Computed values

| Compound | Symmetry | Theory | Enthalpy of formation [eV per atom] |
|---|---|---|---|
| Cs1 O3 Sb1 | Fd-3m | r2SCAN | -1.57 |